First-principles data

[HISS] H interstitial (H_i) near the interface, m-HfO2(001) on a-SiO2, distance to interface 2 = 3.2 Å, in a-SiO2, CN(O) = 1 at q = +1, CN(Si) = 1 at q = -1 (remark: one site in one model; a metastable level in HSE06; its depth differs with its charge; the same calculation in HSE06 missed its lab check): transition level above valence band of monoclinic HfO2 (0/-1) = 4.16 eV